r²SCAN's bands and phonons, by Fröhlich's formula predicts that GaAlTeS (R3m) has a Fröhlich α (electron or hole, whichever is larger) with r2SCAN phonons of 0.4.